transition-state theory on r2SCAN+rVV10 run on amorphous Al2O3 surface bearing 7.2 OH groups per nm², reaction [C5H7O2]* + Hf(NMe2)4 → NMe2* + [C5H7O2]Hf(NMe2)3* (Hf(NMe2)4 = tetrakis(dimethylamido)hafnium) at a full inhibitor layer of acetylacetone (enol) (bound by Hacac + OH* → C5H7O2* + H2O; 3.6 per nm²), less one molecule per cell,, 1.11 nm² supercell, gas pressure 10 Pa (remark: not checked against measurements; an unconfirmed saddle; one patch of a glass that a learned potential made; the product can fall back, so it assumes a further step that takes 1 s; the slab has a lower form; with estimated vibrations) finished: log10 of the net rate per site in s⁻¹, ignoring competing reactions (150 °C) = -27.9, log10 of the net rate per site in s⁻¹, ignoring competing reactions (250 °C) = -25.8, log10 of the net rate per site in s⁻¹, ignoring competing reactions (350 °C) = -24.9
transition-state theory on ωB97M-V//r2SCAN+rVV10 run on amorphous SiO2 with 4.1 OH per nm², reaction O-H* + Ru(EtCp)2 → O-Ru(EtCp)* + EtCpH (Ru(EtCp)2 = bis(ethylcyclopentadienyl)ruthenium) at a full inhibitor layer of dichlorodimethylsilane (bound by SiMe2Cl2 + H* → SiC2H6Cl* + HCl; 2.8 per nm²), 1.45 nm² cell, gas at 10 Pa (remark: not checked against measurements; one patch of a glass that a learned potential made; the slab has a lower form; with estimated vibrations) finished: log10 of the net rate per site in s⁻¹, ignoring competing reactions (150 °C) = -25.0, log10 of the net rate per site in s⁻¹, ignoring competing reactions (250 °C) = -20.9, log10 of the net rate per site in s⁻¹, ignoring competing reactions (350 °C) = -18.0
transition-state theory on rev-vdW-DF2//r2SCAN+rVV10 run on clean Mo(110), reaction Ru(tmm)(CO)3 → C7H5O3Ru* + H* (by C-H scission; Ru(tmm)(CO)3 = tricarbonyl(trimethylenemethane)ruthenium) at a full inhibitor layer of butanal (bound by butanal → C4H7O* + ½ H2; 5.9 per nm²), less one molecule per cell,, 1.54 nm² supercell, gas pressure 10 Pa (remark: not checked against measurements; an unconfirmed saddle; the inhibitors move aside, over an unknown barrier; with estimated vibrations) finished: log10 of the net rate per site in s⁻¹, ignoring competing reactions (150 °C) = -23.2, log10 of the net rate per site in s⁻¹, ignoring competing reactions (250 °C) = -19.4, log10 of the net rate per site in s⁻¹, ignoring competing reactions (350 °C) = -16.7
transition-state theory on rev-vdW-DF2//r2SCAN+rVV10 run on clean Cu(111), reaction [C4H10O3P]* + Ru(tmm)(CO)3 → [C4H10O3P]Ru(tmm)(CO)2* + CO (Ru(tmm)(CO)3 = tricarbonyl(trimethylenemethane)ruthenium) at a full inhibitor layer of butylphosphonic acid (bound by BuPO3H2 → PC4H10O3* + ½ H2; 5.4 per nm²), less one molecule per cell,, 1.48 nm² supercell, gas pressure 10 Pa (remark: not checked against measurements; from a constrained structure, not a true saddle; the products lie above the transition state; the reference layer relaxed to a lower form; the top may be a constrained point on the way into the layer; with estimated vibrations) finished: log10 of the net rate per site in s⁻¹, ignoring competing reactions (150 °C) = -40.1, log10 of the net rate per site in s⁻¹, ignoring competing reactions (250 °C) = -32.4, log10 of the net rate per site in s⁻¹, ignoring competing reactions (350 °C) = -27.1
transition-state theory on rev-vdW-DF2//r2SCAN+rVV10 run on clean Ru(0001), reaction Ru(tmm)(CO)3 → Ru(tmm)(CO)2* + CO* (Ru(tmm)(CO)3 = tricarbonyl(trimethylenemethane)ruthenium) at a full inhibitor layer of ethanethiol (bound by EtSH → C2H5S* + ½ H2; 6.3 per nm²), 1.57 nm² supercell, gas pressure 10 Pa (remark: not checked against measurements; a higher saddle may lie on the way; a spectator ligand has slipped on or left its metal; an unconfirmed saddle; the inhibitors move aside, over an unknown barrier; the product can fall back, so it assumes a further step that takes 1 s; with estimated vibrations) finished: log10 of the net rate per site in s⁻¹, ignoring competing reactions (150 °C) = -42.4, log10 of the net rate per site in s⁻¹, ignoring competing reactions (250 °C) = -37.0, log10 of the net rate per site in s⁻¹, ignoring competing reactions (350 °C) = -33.3
transition-state theory on optB88-vdW//r2SCAN+rVV10 run on clean W(110), reaction MoF6 → MoF5* + F* at a full inhibitor layer of trimethoxy(propyl)silane (bound by Si(nPr)(OMe)3 → SiC5H13O2* + CH2O* + ½ H2; 2.0 per nm²), 1.48 nm² supercell, gas pressure 10 Pa (remark: not checked against measurements; from a constrained structure, not a true saddle; the adsorbed precursor is ionized, so this holds only at about one per cell; the inhibitors move aside, over an unknown barrier; the product can fall back, so it assumes a further step that takes 1 s; with estimated vibrations) finished: log10 of the net rate per site in s⁻¹, ignoring competing reactions (250 °C) = 3.3, log10 of the net rate per site in s⁻¹, ignoring competing reactions (400 °C) = 2.3, log10 of the net rate per site in s⁻¹, ignoring competing reactions (550 °C) = 1.6
transition-state theory on r2SCAN+rVV10 run on amorphous Si3N4 with 4.3×10¹⁴ cm⁻² NH2 and 4.3×10¹⁴ cm⁻² NH, reaction [C2H3O2]* + Hf(MeCp)2Me2 → Me* + [C2H3O2]Hf(MeCp)2Me (Hf(MeCp)2Me2 = dimethylbis(methylcyclopentadienyl)hafnium) at a full inhibitor layer of acetic acid (bound by AcOH + NH2* → C2H3O2* + NH3; 4.3 per nm²), 1.16 nm² supercell, gas pressure 10 Pa (remark: not checked against measurements; an unconfirmed saddle; its edge-sharing tetrahedra may be unusually reactive; one patch of a glass that a learned potential made; the slab has a lower form; with estimated vibrations) finished: log10 of the net rate per site in s⁻¹, ignoring competing reactions (150 °C) = -22.6, log10 of the net rate per site in s⁻¹, ignoring competing reactions (250 °C) = -18.9, log10 of the net rate per site in s⁻¹, ignoring competing reactions (350 °C) = -16.4
transition-state theory on optB88-vdW//r2SCAN+rVV10 run on amorphous TiO2 substrate (OH density 4.1/nm²) after the Ru(tmm)(CO)3 precursor chemisorbs on O-H* without ligand loss to give O-Ru(CO)3(tmm·H)*, reaction Ru(CO)3(tmm·H)* + H2 → Ru(CO)2(tmm·H)(H2)* + CO, 1.46 nm² supercell, gas pressure 10 Pa (remark: not checked against measurements; a lower path may exist; one patch of a glass that a learned potential made; with estimated vibrations) finished: log10 of the net rate per site in s⁻¹, ignoring competing reactions (150 °C) = -14.3, log10 of the net rate per site in s⁻¹, ignoring competing reactions (250 °C) = -10.9, log10 of the net rate per site in s⁻¹, ignoring competing reactions (350 °C) = -8.6, log10 of the net rate per site in s⁻¹, ignoring competing reactions (450 °C) = -7.0
transition-state theory on r2SCAN+rVV10 run on clean TiN(100), reaction WF6 → WF5* + F* at a full inhibitor layer of acetic acid (bound by AcOH → C2H3O2* + ½ H2; 5.6 per nm²), 1.78 nm² supercell, gas pressure 10 Pa (remark: not checked against measurements; from a constrained structure, not a true saddle; its electronic state is in doubt; other bonds change too; the adsorbed precursor is ionized, so this holds only at about one per cell; the inhibitors move aside, over an unknown barrier; the product can fall back, so it assumes a further step that takes 1 s; with estimated vibrations) finished: log10 of the net rate per site in s⁻¹, ignoring competing reactions (250 °C) = -5.9, log10 of the net rate per site in s⁻¹, ignoring competing reactions (400 °C) = -7.5, log10 of the net rate per site in s⁻¹, ignoring competing reactions (550 °C) = -8.5
transition-state theory on r2SCAN+rVV10 run on amorphous HfO2 with 6.7 OH per nm², reaction [C4H9O3P]H* + HfI4 → [C4H9O3P]HfI3* + HI at a full inhibitor layer of butylphosphonic acid (bound by BuPO3H2 + OH* → PC4H10O3* + H2O; 3.3 per nm²), less one molecule per cell,, 1.19 nm² cell, gas at 10 Pa (remark: not checked against measurements; one patch of a glass that a learned potential made; with estimated vibrations) finished: log10 of the net rate per site in s⁻¹, ignoring competing reactions (150 °C) = 2.5, log10 of the net rate per site in s⁻¹, ignoring competing reactions (250 °C) = 3.8, log10 of the net rate per site in s⁻¹, ignoring competing reactions (350 °C) = 3.6
transition-state theory on ωB97M-V//r2SCAN+rVV10 run on amorphous Si2N2O (1.7 NH2/nm², 3.4 OH/nm², 3.4 NH/nm²), reaction N-H* + PH2(tBu) → N-PH(tBu)* + H2 (PH2(tBu) = (tert-butyl)phosphine), 1.18 nm² supercell, gas pressure 10 Pa (remark: r2SCAN+rVV10 missed its lab check on sticking probabilities; its edge-sharing tetrahedra may be unusually reactive; one patch of a glass that a learned potential made; the slab has a lower form; with estimated vibrations) finished: log10 of the net rate per site in s⁻¹, ignoring competing reactions (150 °C) = -23.7, log10 of the net rate per site in s⁻¹, ignoring competing reactions (250 °C) = -19.3, log10 of the net rate per site in s⁻¹, ignoring competing reactions (350 °C) = -16.3, log10 of the net rate per site in s⁻¹, ignoring competing reactions (450 °C) = -14.1